Calculated properties

Q: What does HSE06 ΔSCF on r2SCAN+rVV10 geometries give for an S atom (bonded to H and C, and to Zn of the surface) of intact adsorbed EtSH on fluorinated wurtzite ZnO(10-10) with 11.9 F per nm² (coverage 0.75 per nm²) (remark: not checked against measurements; the surface is metastable, as it has a lower form; a bond of the surface opens)?
A: The S 2p3/2 CLS (ref. S bonded to H and C in EtSH gas) is 1.81 eV.

Task: estimate the HSE06 ΔSCF on r2SCAN+rVV10 geometries result for an S atom (in SH; bonded to H, and to Ti of the surface; accepting an H bond from O) of the adsorbed product of the step OH* + H2S → SH* + H2O on hydroxyl-covered anatase TiO2(001) with a terminal OH density of 4.7 × 10¹⁴ cm⁻² (coverage 0.78 per nm²) (remark: not checked against measurements; the real surface's full reconstruction is left out; the product may have lower forms).
Answer: S 2p3/2 BE shift from S with 2 bonded H neighbors in H2S vapor -2.70 eV

Q: What does HSE06 ΔSCF on r2SCAN+rVV10 geometries give for an S atom (bonded to H and C, and to Zr of the surface; donating an H bond to O) of intact adsorbed BuSH on hydroxylated monoclinic ZrO2 (-111) facet with 4.5 μ-OH groups per nm² (coverage 0.75 per nm²) (remark: not checked against measurements; at best metastable, as a reacted form is lower; a bond of the surface opens)?
A: The core-level S 2p3/2 binding-energy shift (relative to S bonded to H and C in gaseous BuSH) is -1.44 eV.

Task: estimate the PBEsol ΔSCF on r2SCAN+rVV10 geometries result for an S atom (in SH; bonded to H, and to Si of the surface) of reacted H2S (split into SH (on Si) and H (on C)) on 4H-SiC slab with a bare (11-20) face (coverage 0.93 per nm²) (remark: not checked against measurements; other products may be lower).
Answer: S 2p3/2 BE shift from S with 2 bonded H neighbors in H2S vapor -3.03 eV